Simulation summary

crystal; symmetry; case; theory; remark; result
Ru5Mo3; P4/mmm; -; HSEsol; -; atomic volume 14 Å³/atom
Ca2BiNbO6; C2/m; -; PBEsol; without LO-TO splitting; highest optical phonon frequency at Γ 728 1/cm
rhombohedral AuTePSe; R3m; -; PET-MAD-S 1.6 (machine-learned potential); -; atomic volume 27 Å³/atom
tetragonal Ba2Sr2Se3Te; I4/mmm; pressure: 6 GPa; PBEsol; doubtful; harmonic average of the effective mass of holes over crystal directions 0.327 m_e
trigonal Pb2Cd4SSe5; P3m1; -; r2SCAN; -; formation enthalpy -0.6 eV/atom
orthorhombic Sr2Ni2SiGe5; Amm2; -; PBEsol; -; atomic volume 18 Å³/atom
tetragonal Cu2Sb2O2SSe; P4mm; -; MACE-MPA-0+D3(BJ) (machine-learned potential); -; lowest zone-centre optic mode frequency (negative when imaginary) 39.02 1/cm
C12H6Te6; C2/c; -; r2SCAN+D3(BJ); doubtful; effective mass of electrons 1.42 m_e
monoclinic C6H4BBrO2; C2/c; ε_biax = -2.25% in the (001) plane, all other strains zero; r2SCAN+D3(BJ); doubtful; harmonic average of the effective mass of holes over crystal directions 2.866 m_e
cubic LuPt7; Fm-3m; -; PET-OMAD-S (machine-learned potential); -; "VRH shear modulus G 62.76 GPa; E_Hill 171.6 GPa; c11 273.2 GPa; c12 185.5 GPa; c44 79.81 GPa; isotropic Poisson ratio (VRH) 0.367"
tetragonal YHfPt2; P4/mmm; -; MACE-MPA-0 (machine-learned potential); without LO-TO splitting; highest optical phonon frequency at Γ 142 1/cm
tetragonal ordered CoGa0.8Al0.2; P4/mmm; uniaxially strained by -0.75% along [110]; HSE06; -; atomic volume 11 Å³/atom